Computed values

[LDA] Al5Ga2As2Sb5 (space group R3m), neutral aluminum-on-antimony antisite (Al_Sb) (site 2 of 5), calculated in a cell of 42 atoms (remark: doubtful: the moment doesn't fit the electron count, so bands are partly filled on this k-mesh): total spin moment ms of the cell = 0.664 μ_B, largest local magnetic moment (spin contribution) = 0.046 μ_B
[TM] Ni4Co3Fe2(100) surface (space group C2/m), slab thickness = 10.0 Å (remark: doubtful: it includes the strain energy of another functional's geometry): E_surf = 3.19 J/m2
[MS-PBEl] Y4P2TeSe (space group C2/m): density of states within about 0.4 eV of the Fermi energy = 0.366 states/eV per atom
[r2SCAN] AgAuSc, slab cut parallel to the (110) plane, thickness ~7 Å, Pd replacing the outermost Ag atoms (remark: doubtful): density of states within about 0.2 eV of the Fermi energy = 0.552 states/eV per atom